Computed values

Ti2SiGe (space group Pmma) by r²SCAN → formation energy -0.45 eV atom⁻¹
Zn8Se3STe4 (space group I-4m2) by PET-OMAD-S (machine-learned potential) → formation energy -0.53 eV atom⁻¹
YGaAl2O6 (space group R32) by PBE → formation energy -2.70 eV atom⁻¹
thallium bismuth ditelluride (space group R-3m) by revPBE (remark: doubtful: it includes the strain energy of another functional's geometry) → formation energy -0.30 eV atom⁻¹
ZrNiSi2 (space group Pmn21) by PBEsol (remark: doubtful: it includes the strain energy of another functional's geometry) → formation energy -0.73 eV atom⁻¹
B1 lanthanum monophosphide by PBE → formation energy -1.60 eV atom⁻¹ [measured: formation enthalpy = -1.57 eV/atom (NaCl type)]
LiCuBi2O6 (space group R32) by PBE → formation energy -0.94 eV atom⁻¹
Mo2Re (space group Fmmm) by PBE → formation energy 0.07 eV atom⁻¹
WMoS2Te2 (space group Cm) by PBEsol (remark: doubtful: it includes the strain energy of another functional's geometry) → formation energy -0.47 eV atom⁻¹
hafnium(IV) silicate (space group P2) by PBEsol → formation energy -3.03 eV atom⁻¹ [measured: HfSiO4 (hafnon (zircon structure), I41/amd): formation enthalpy = -2050.6 kJ/mol, or -3.5422 eV/atom (298 K, drop solution calorimetry)]
Ti2Pt2GeSi (space group R3m) by r²SCAN (remark: doubtful: it includes the strain energy of another functional's geometry) → formation energy -1.02 eV atom⁻¹
cubic spinel cadmium indium oxide by PBE → formation energy -1.44 eV atom⁻¹
Na3LiH4 (space group Pm-3m) by PBEsol → formation energy -0.23 eV atom⁻¹
WMoS4 (space group Cm), sheet, 1 layer by vdW-DF-cx (remark: doubtful: it includes the strain energy of another functional's geometry) → formation energy -1.00 eV atom⁻¹
Sc2AlN3 (space group C2/m) by PBEsol → formation energy -1.74 eV atom⁻¹
Be3La2P4 (space group P-6m2) by PBEsol (remark: doubtful: it includes the strain energy of another functional's geometry) → formation energy -0.57 eV atom⁻¹
Sc4InAl3N8 (space group P2/m) by PBEsol → formation energy -1.37 eV atom⁻¹
HgZnSSe (space group P3m1) by PBEsol → formation energy -0.43 eV atom⁻¹
barium iron tantalate (space group P4/mmm) by LAK (remark: doubtful: it includes the strain energy of another functional's geometry) → formation energy -2.93 eV atom⁻¹
Ti3GaO6 (space group R3) by PBE (remark: doubtful: it includes the strain energy of another functional's geometry) → formation energy -2.54 eV atom⁻¹
Hf2TiVO8 (space group Cm) by MS2 (remark: doubtful: it includes the strain energy of another functional's geometry) → formation energy -3.06 eV atom⁻¹
HfZrSe4 (space group C2/m) by PET-MAD-S 1.6+D3(BJ) (machine-learned potential) → formation energy -1.56 eV atom⁻¹
CoNiPd2Si8 (space group Pmmm) by r²SCAN → formation energy -0.28 eV atom⁻¹
As3N5 (space group Imm2) by optB88-vdW (remark: doubtful: it includes the strain energy of another functional's geometry) → formation energy 0.68 eV atom⁻¹
Sr2ZrTiO6 (space group I4/m) by r2SCAN+rVV10 (remark: doubtful: it includes the strain energy of another functional's geometry) → formation energy -3.61 eV atom⁻¹
HfWZr4Ti2N8 (space group I4/mmm) by r²SCAN (remark: doubtful: it includes the strain energy of another functional's geometry) → formation energy -1.69 eV atom⁻¹
Ta2WMo (space group Immm) by WC (remark: doubtful: it includes the strain energy of another functional's geometry) → formation energy -0.09 eV atom⁻¹
MnCo (space group P-6m2) by PBEsol → formation energy -0.03 eV atom⁻¹
Ca3MgSe4 (space group Pm-3m) by PBEsol → formation energy -1.81 eV atom⁻¹
LaBi3 (space group Pm-3m) by r2SCAN+SOC (remark: doubtful: it includes the strain energy of another functional's geometry) → formation energy -0.59 eV atom⁻¹
Ti2HfCN2 (space group P-3m1) by MACE-MPA-0 (machine-learned potential) → formation energy -1.52 eV atom⁻¹
Hf2ZrC3 (space group Immm) by PBEsol → formation energy -1.00 eV atom⁻¹